Computed values

PBEsol run on CdSe, (10-10) film, about 15 Å thick, with Te for the outermost Se finished: ionisation energy = 5.12 eV
PBE run on ordered In0.25Al0.75 (0001) (P63/mmc, no. 194), 12.8 Å film finished: electron work function = 3.95 eV